Computed values

Calculations on thermal ALD of Mo on Mo(110) from MoO2I2, then (CH3)2NNH2 (doses: 10 Pa for 2 s then 100 Pa for 10 s, with 5 s purges) with a mean-field microkinetic model on r2SCAN+rVV10//rev-vdW-DF2 (worse than guessing on published processes) (remark: this model missed its lab check; saturation is unsure, as dense layers rebuild the surface; no growth of Mo, with solid MoO2 favoured; that may be false, as this functional puts deposition too far uphill) yield a net Mo growth per cycle (100 °C) of 0.00 atoms/nm² and a net Mo growth per cycle (400 °C) of 0.00 atoms/nm².
Calculations on the etch step (*Ge)2(*GeH)Ge(OH) + HCl(g) → (*Ge)2(*GeH)GeCl + H2O(g) (HCl replacing OH) on Ge(100)-(2×1), with one OH and one H on each dimer, and every OH on the same side of the row (at the Ge that starts bonded to O at 1.80, Ge at 2.44, Ge at 2.45 and Ge at 2.52 Å, whose 1.80 Å bond breaks, 1.28 nm² cell) with transition-state theory on HSE06-D3(BJ)//r2SCAN+rVV10 with a CCSD(T) cluster correction (remark: r2SCAN+rVV10 missed its lab check on barriers; a higher saddle may lie on the way; the saddle covers only a later part of the step) yield a log10 of the rate of crossing the barrier in s⁻¹ (from the gas at 1 Torr, per free site, 250 °C) of 4.3, a log10 of the rate of crossing the barrier in s⁻¹ (from the gas at 1 Torr, per free site, 600 °C) of 3.5, a log10 of the rate constant of crossing the barrier in s⁻¹ (from the start of the path, 25 °C) of 10.2, a log10 of the rate constant of crossing the barrier in s⁻¹ (from the start of the path, 250 °C) of 11.3 and a log10 of the rate constant of crossing the barrier in s⁻¹ (from the start of the path, 600 °C) of 12.0.
With scalar-relativistic ωB97M-V, we obtain for a two-atom system of uncharged Li and Mo in free space (lowest electronic state found, head-on collision, vs. center-of-mass energy) (remark: not checked against measurements) a distance of closest approach (at 1 eV) of 1.818 Å, a distance of closest approach (at 3 eV) of 1.604 Å, a distance of closest approach (at 10 eV) of 1.233 Å, a distance of closest approach (at 30 eV) of 0.975 Å, a distance of closest approach (at 100 eV) of 0.711 Å and a distance of closest approach (at 300 eV) of 0.501 Å.
Calculations on the reaction Hacac* → acac* + H* on Al/Sc-terminated Al3Sc(111) (Hacac: acetylacetone (enol), acac: acetylacetonate) with rev-vdW-DF2 (remark: not checked against measurements) yield a reaction energy (each species adsorbed separately) of -1.18 eV.